Computed values

Crystal	Space group	System	Theory	Remark	Result
trigonal tellurium	-	(0001) surface plane, 6.0 Å thick film	DFT-PBE	-	surface energy γ 0.2 J/m2
SnCs2Br3Cl3	Fmm2	-	DFT (LDA)	-	enthalpy of formation -1.7 eV atom⁻¹
Ga2InN3	P63mc	Sn_Ga center (site 2 of 2), 1 out of 12	SevenNet-l3i5+D3(BJ) (machine-learned potential)	-	energy of substitution 1.4 eV
Al4PAs2Sb	R3m	v_As× center (site 2 of 2), 32-atom host supercell	MS2	doubtful	total spin moment per cell 0.332 μ_B; maximum local spin moment 0.028 μ_B
Sn2Si3Ge5	Imm2	-	GFN1-xTB (tight binding)	-	modulus of rigidity (Hill average) 32.00 GPa; VRH-averaged elastic modulus E 83.49 GPa; Poisson's ratio from the Hill-averaged bulk and shear moduli 0.304; Vickers hardness (empirical model) 4.832 GPa
wurtzite ZnO	P63mc	(10-10) surface, 5.6 Å film	DFT-r2SCAN	-	surface energy γ 1.0 J/m2
AlGa2In2P5	R3m	(11-20) surface plane, 4.0 Å thick film	DFT-PBE	-	surface energy γ 0.5 J/m2
NiCuSrAs2	I-4m2	-	PET-OMat-S (machine-learned potential)	-	B0 72 GPa
Mo2S3Te	P3m1	v_Mo× center (next to 3 S and 3 Te), 24-atom host supercell	RPBE	doubtful: the moment doesn't fit the electron count, so bands are partly filled on this k-mesh	total spin moment per cell 0.526 μ_B; maximum local spin moment 0.059 μ_B
c-boron nitride	-	(110) surface plane, 12.8 Å thick film	DFT-PBEsol	doubtful: it includes the strain energy of another functional's geometry	surface energy γ 3.1 J/m2
HfSSe	P3m1	two-dimensional (2D) nanosheet, N = 2 layers	rSCAN	doubtful	electron affinity (EA) 5.1 eV
beta-FeB	Pnma	(001) surface, 6.0 Å film	DFT-PBE	-	magnetic moment per atom 0.9 μ_B/atom
CSi7	Amm2	-	DFT (LDA)	-	DOS near EF (about ±0.4 eV) 0.106 states/eV per atom
Si4Ge3C	P-43m	-	DFT-PBEsol	-	DOS near EF (about ±0.4 eV) 0.106 states/eV per atom; E_mix (ref. SiGe and SiC, both F-43m) 257.5 meV/atom
SnTiS4	P-3m1	v_S× center (next to 3 Sn), 24-atom cell, μi = μi(pure element)	SevenNet-l3i5 (machine-learned potential)	doubtful: it includes the strain energy of another functional's geometry	energy of formation 1.3 eV
lithium metathioborate	I-42d	-	DFT-PBE	-	lattice parameter along the a axis 5.387 Å; length of lattice vector c 8.240 Å; D_calc 2.274 g/cm3; average nearest-neighbor distance ⟨dNN⟩ 2.066 Å; average nearest-neighbor distance around B (CN = 4) 1.944 Å
Al2Sc3N5	C2/m	-	DFT-PBE	-	hole conductivity effective mass (directional harmonic mean) 0.426 m_0
AlGaIn2N4	P21	Zn_Ga center, 1 out of 4	SevenNet-0 (machine-learned potential)	-	energy of substitution 1.5 eV
CdHgZn3S5	R3m	(11-20) surface, 7.8 Å film	DFT-PBEsol	-	ionization energy 6.0 eV
WNbTeS3	-	two-dimensional (2D) nanosheet	PET-OMAD-S (machine-learned potential)	-	mixing enthalpy ΔH_mix with respect to NbWS4 and NbWTe4 in the same 2D structure -2.841 meV/atom
FeCdCl4	C2/m	two-dimensional (2D) nanosheet, N = 2 layers	rev-vdW-DF2	-	DOS near EF (about ±0.2 eV) 0.649 states/eV per atom; degree of spin polarisation around EF -100 %; maximum local spin moment 3.507 μ_B
ilmenite-type ZnSnO3	R-3	-	DFT-PBE	-	average volume per atom 12 Å3/atom
Ni2CoSi6	P-3m1	(11-20) surface plane, 3.8 Å thick film	DFT-PBE	-	average nearest-neighbor distance ⟨dNN⟩ 2.300 Å; extent of the slab's atomic coordinates along the surface normal 2.092 Å; smallest interatomic separation 2.281 Å
Zn3MgO4	Pmm2	N_O center (next to 2 Mg and 2 Zn), 25% N doping	DFT-r2SCAN	doubtful	total spin moment per cell 1 μ_B; maximum local spin moment 0.530 μ_B
VNbO5	Pmn21	-	PET-MAD-S 1.6+D3(BJ) (machine-learned potential)	-	average volume per atom 13 Å3/atom
Al2GaIn2As5	R3m	(11-20) surface plane, 6.3 Å thick film	DFT-PBE	-	surface energy γ 0.6 J/m2
RuNi	P4/mmm	(101) surface plane, 17.0 Å thick film	SevenNet-l3i5 (machine-learned potential)	-	surface energy γ 1.9 J/m2
Ge7Sn	P3m1	Ge_Sn× center, +3% biaxial (0001) strain, 32-atom supercell, Sn-rich conditions	PET-MAD-S 1.6 (machine-learned potential)	-	energy of formation 0.0 eV
double perovskite TiLa2MgO6	-	-	DFT-PBEsol	-	smallest interatomic separation 1.955 Å
niobium monophosphide	I41md	(110) surface plane, 10.6 Å thick film	DFT-PBEsol	-	average nearest-neighbor distance ⟨dNN⟩ 2.467 Å; extent of the slab's atomic coordinates along the surface normal 9.464 Å; smallest interatomic separation 2.373 Å
Mo2SeTe3	P3m1	neutral Se vacancy, 24-atom cell, from the pure elements	DFT (LDA)	doubtful: it includes the strain energy of another functional's geometry	energy of formation 3.7 eV
YScAlN3	Imm2	-	PET-OMat-S (machine-learned potential)	-	average volume per atom 12 Å3/atom